{"compound": "Ba3Pd2Cu2", "space_group": "C2/m", "system": "(010) surface, 8.7 Å film", "method": "DFT-HSE06", "work function [eV]": 2.4}